Computed values

With PBE, we obtain for BaSrZrMnO6 in #47 (remark: not the ground state) an avg. distance from Ba to its 12 NNs of 2.870 Å.